DFT results

B2Hf [P6/mmm], Al_i | RPBE on r2SCAN geometries (remark: not checked against measurements; may not be converged with the cell's size; it pushes an atom of B off its site) | Al defect formation energy (reference: elemental bulk Al): 8.85 eV
Si2Zr [Cmcm], B bound to the Si vacancy, the lowest of the inequivalent Si sites, B next to 2 Si, including the vacancy's formation, B taken from B2H6 with release of H2, removed Si referred to the pure element | r2SCAN meta-GGA (remark: not checked against measurements) | heat of solution without zero-point correction: 0.39 eV | solution energy E_sol including zero-point energy: 0.03 eV
densified a-SiO2 with one extra Rh atom, charge -1, Fermi level at mid-gap, mean over cells' lowest sites | PBEsol on r2SCAN geometries (remark: not checked against measurements; the glass is a bond-switching model) | solution energy with respect to elemental bulk Rh: 5.16 eV | solution energy relative to a free Rh atom: -1.51 eV
CMo2 [Pbcn], Ca_Mo | r2SCAN meta-GGA (remark: not checked against measurements) | defect formation energy of dissolved Ca, chemical potentials fixed by bulk Ca and bulk Mo: 1.63 eV
amorphous SiOₓ with x = 1.75 (modelled as Si40O70), one triplet O2 molecule, at one cell's lowest site, centred 3.26 Å from the nearest atom of the undisturbed glass, closest contact O to O 3.21 Å | rev-vdW-DF2 on r2SCAN+rVV10 geometries (remark: not checked against measurements; the glass is a bond-switching model; the search can miss sites where the gas takes an electron or reacts) | dissolution energy (referenced to the free gas, negative if favorable): -0.29 eV
TiTaN2 [I41/amd], Ga on Ta's site, an ordered alloy | r2SCAN meta-GGA (remark: not checked against measurements) | defect formation energy of dissolved Ga, chemical potentials fixed by bulk Ga and bulk Ta: 2.38 eV
CHf [Fm-3m], Sb_i | r2SCAN meta-GGA (remark: not checked against measurements; it pushes an atom of C off its site) | Sb defect formation energy (reference: elemental bulk Sb): 9.71 eV
AlCTi2 [P6_3/mmc], Ar bound to the C vacancy, Ar next to 6 Ti, including the vacancy's formation, Ar taken from Ar gas, removed C referred to the pure element | RPBE on rescaled r2SCAN geometries (remark: not checked against measurements) | heat of solution without zero-point correction: 9.00 eV | ZPE-corrected solution energy (ZPE from r2SCAN): 9.06 eV
single interstitial Ru atom in a-SnO2, charge 0, mean over cells' lowest sites | r2SCAN meta-GGA (remark: not checked against measurements; a learned potential made the glass; charge or spin leaves the guest in some cells) | solution energy with respect to elemental bulk Ru: 0.32 eV | solution energy relative to a free Ru atom: -5.96 eV
NTa [P-6m2], Fe_N, rich limits set by the pure elements or spontaneous vacancies, ignoring other compounds | PBEsol on r2SCAN geometries (remark: not checked against measurements; may not be converged with the cell's size) | defect formation energy of dissolved Fe, Ta-rich chemical potentials, bulk Fe reference: 6.38 eV | defect formation energy of dissolved Fe, N-rich chemical potentials, bulk Fe reference: 9.05 eV
NbSi2 [P6_222], substitutional vanadium on the silicon site, rich limits set by the pure elements or spontaneous vacancies, ignoring other compounds | optB86b-vdW on r2SCAN geometries (remark: not checked against measurements) | defect formation energy of dissolved V, Nb-rich chemical potentials, bulk V reference: 0.73 eV | defect formation energy of dissolved V, Si-rich chemical potentials, bulk V reference: 1.53 eV
IrO2 [P42/mnm], interstitial C, most stable site, C taken from CH4 with release of H2 | PBEsol on rescaled r2SCAN geometries (remark: not checked against measurements) | heat of solution without zero-point correction: 5.10 eV | ZPE-corrected solution energy (ZPE from r2SCAN): 4.60 eV